Computed values

Calculations on TaV₃CrRh [Pm, monoclinic] with r2SCAN yield a volume of 14 Å³/atom. Calculations on the (100) V₂In surface [I4/mmm, tetragonal] (7.9 Å slab) with HSE06 (remark: doubtful: it includes the strain energy of another functional's geometry) yield a surface energy of 2.2 J/m2. With HSE03, we obtain for the (010) CuPS surface [Pnma, orthorhombic] (5.3 Å slab) a theoretical band gap of 1.9 eV. Calculations on the (110) orthorhombic ruthenium diboride surface (7.3 Å slab) with r2SCAN yield a mean distance to the nearest neighbour of 1.884 Å, a distance between the film's outermost nuclei of 5.540 Å and a shortest distance between two atoms of 1.732 Å. With PET-OMat-S (machine-learned potential), we obtain for the (010) Y₃CoTe surface [P2₁/m, monoclinic] (7.8 Å slab) a surface energy of 0.8 J/m2. Calculations on MgZn₂SSe₂ [I-4m2, tetragonal] with PBE0 yield a theoretical widest gap near the Fermi level of 3.612 eV and a theoretical gap between filled and empty levels of 3.612 eV. Calculations on PbGe₄ [Imm2, orthorhombic] with r2SCAN yield a density of states within about 0.4 eV of the Fermi level of 0.085 states/eV per atom. With r2SCAN+rVV10, we obtain for Si substituting for Ru in L12 NbRu3 [Pm-3m] (1 in 24) a density of states within about 0.4 eV of the Fermi level of 0.971 states/eV per atom.